DFT results

Within DFT-r2SCAN, a neutral V_Cl center in Cs2MnCl6 (Fm-3m) (36-atom cell) is found to have a net spin magnetisation per cell of 13 μB and a largest local magnetic moment (spin contribution) of 3.680 μB.
A Sb_Te center (6-fold site) in La2Te3MoO12 (Pnma) (1 in 12) was studied in DFT-r2SCAN, where its net spin magnetisation per cell equals 1 μB.
Within r²SCAN+rVV10, a Br_Se center in W3Se2Te4 (P-6m2) (1 in 8) (remark: doubtful) is found to have a net spin magnetisation per cell of 0.125 μB and a largest local magnetic moment (spin contribution) of 0.043 μB.
A neutral V_Zn center (site 1 of 3) in Cd2Zn3SSe4 (R3m) (30-atom cell) was studied in BEEF-vdW (remark: doubtful), where its net spin magnetisation per cell equals 0.468 μB and its largest local magnetic moment (spin contribution) equals 0.073 μB.
Within DFT-r2SCAN, a neutral Ga-on-Ru antisite in RuGaF6 (R-3) (32-atom cell) is found to have a net spin magnetisation per cell of 3 μB and a largest local magnetic moment (spin contribution) of 0.731 μB.
Within WC, an O_F center in AgTlGeF6 (P312) (16.7% O) is found to have a net spin magnetisation per cell of 1 μB and a largest local magnetic moment (spin contribution) of 0.409 μB.
Within DFT-r2SCAN, a neutral H_i center in wurtzite-stannite Cu2MnGeS4 (32-atom cell) is found to have a net spin magnetisation per cell of 19 μB and a largest local magnetic moment (spin contribution) of 4.319 μB.
Within OFR2, a N_O center (5-fold site) in Li3TaO4 (P2/c) (1 in 16) (remark: doubtful) is found to have a net spin magnetisation per cell of 1 μB.
Within vdW-DF, Ti substituting for Y (site 2 of 4) in Y6PdNi (Pmc21) (1 in 24) (remark: doubtful: the moment doesn't fit the electron count, so bands are partly filled on this k-mesh) is found to have a net spin magnetisation per cell of 0.679 μB and a largest local magnetic moment (spin contribution) of 1.101 μB.
Within BEEF-vdW, a Ga_Mn center (next to 4 Co and 4 Mn) in Mn2CoAl (F-43m) (1 in 16) (remark: doubtful: the moment doesn't fit the electron count, so bands are partly filled on this k-mesh) is found to have a net spin magnetisation per cell of 55.09 μB and a largest local magnetic moment (spin contribution) of 3.151 μB.
A neutral F interstitial in Cr3GaHfSe8 (R3m) (26-atom cell) was studied in r²SCAN+rVV10 (remark: doubtful: the moment doesn't fit the electron count, so bands are partly filled on this k-mesh), where its net spin magnetisation per cell equals 18.73 μB and its largest local magnetic moment (spin contribution) equals 3.049 μB.
Within DFT (LDA), a Bi_Si center in titanite-type CaAlSiO4F (1 in 4) is found to have a net spin magnetisation per cell of 1 μB and a largest local magnetic moment (spin contribution) of 0.235 μB.
Se substituting for Cl (12-fold site) in Ba2SrCl6 (P-62m) (1 in 36) was studied in DFT-r2SCAN, where its net spin magnetisation per cell equals 1 μB and its largest local magnetic moment (spin contribution) equals 0.724 μB.
Within DFT (LDA), a Zn_In center in cubic spinel CdIn2O4 (1 in 16) is found to have a net spin magnetisation per cell of 1 μB and a largest local magnetic moment (spin contribution) of 0.110 μB.
Within DFT (LDA), a B_C center (site 1 of 2) in shortite Na2Ca2C3O9 (1 in 6) is found to have a net spin magnetisation per cell of 0.982 μB and a largest local magnetic moment (spin contribution) of 0.330 μB.
A Co_Au center in CaYAuSeTe2 (Cmcm) (1 in 6) was studied in r²SCAN+rVV10, where its net spin magnetisation per cell equals 2 μB and its largest local magnetic moment (spin contribution) equals 1.865 μB.
Within DFT-r2SCAN, a N_O center (1-fold site) in a sheet of CuSO4 (1 in 16) (remark: not the ground state) is found to have a net spin magnetisation per cell of 3 μB and a largest local magnetic moment (spin contribution) of 0.631 μB.
Fe substituting for Cr in CrPd9Ag2 (P4/mmm) (1 in 4) was studied in DFT-PBEsol (remark: not the ground state; doubtful), where its net spin magnetisation per cell equals 13.34 μB.
Vanadium incorporated on the bismuth sublattice in rhombohedral Bi2Se3 (R-3m) (1 in 14) was studied in DFT-r2SCAN, where its net spin magnetisation per cell equals 2 μB.
A neutral Sn_Fe center (next to 8 Fe and 3 Sn) in Fe5Sn (P-3m1) (36-atom cell) was studied in AM05 (remark: doubtful), where its net spin magnetisation per cell equals 65.28 μB.
Within DFT-r2SCAN, O substituting for F in elpasolite-type K2LiFeF6 (Fm-3m) (1 in 24) is found to have a net spin magnetisation per cell of 19 μB and a largest local magnetic moment (spin contribution) of 4.159 μB.
A neutral As_S center (site 4 of 4) in CuPbAsS3 (Pmn2_1) (24-atom cell) was studied in r²SCAN+rVV10, where its net spin magnetisation per cell equals 0.927 μB and its largest local magnetic moment (spin contribution) equals 0.206 μB.
Mg substituting for Cr in NiCr2Te4 (I41/amd) (1 in 8) was studied in DFT-HSE06 (remark: doubtful), where its net spin magnetisation per cell equals 15.92 μB and its largest local magnetic moment (spin contribution) equals 3.240 μB.
Within HLE17, Mo substituting for Re (7-fold site) in ReI3 (P21/m) (1 in 6) is found to have a net spin magnetisation per cell of 1 μB and a largest local magnetic moment (spin contribution) of 0.752 μB.
A Cr_Ti center in TiN (1 in 16) was studied in DFT-r2SCAN (remark: doubtful), where its net spin magnetisation per cell equals 2.818 μB.
Within LAK, Cd substituting for Ag in Sr2AgO2Br (R-3m) (1 in 4) is found to have a net spin magnetisation per cell of 1 μB and a largest local magnetic moment (spin contribution) of 0.165 μB.
In substituting for Mo in MoO3-II (P21/m) (1 in 8) was studied in SOGGA11, where its net spin magnetisation per cell equals 3 μB and its largest local magnetic moment (spin contribution) equals 1.287 μB.
Within DFT (LDA), a Hg_B center (site 1 of 4) in Ga3AlB4N8 (P3m1) (25% Hg) (remark: doubtful) is found to have a net spin magnetisation per cell of 0.000 μB and a largest local magnetic moment (spin contribution) of 0.000 μB.
Within WC, a Nb_Ca center in CaF2 (Fm-3m) (12.5% Nb) (remark: doubtful: a missing or small moment may come from starting with too little spin, or none) is found to have a net spin magnetisation per cell of 1 μB and a largest local magnetic moment (spin contribution) of 0.681 μB.
Within BEEF-vdW, a Fe_Rh center in RhCo2Ni3Al6 (P4mm) (1 in 4) (remark: doubtful) is found to have a net spin magnetisation per cell of 1.608 μB.
Within DFT-r2SCAN, F substituting for O in LiFeC2O6 (R-3) (1 in 24) (remark: not the ground state) is found to have a net spin magnetisation per cell of 19 μB and a largest local magnetic moment (spin contribution) of 4.099 μB.
Within DFT-PBEsol, a Pd_Ca center in CaSnO3 (R-3) (1 in 6) is found to have a net spin magnetisation per cell of 2 μB and a largest local magnetic moment (spin contribution) of 1.233 μB.